DFT (r2SCAN) gives the (110) surface of CaSeO4 in Cmce (ending in O over O and CaSe, from the bulk band edges) an ionization energy of 8.26 eV.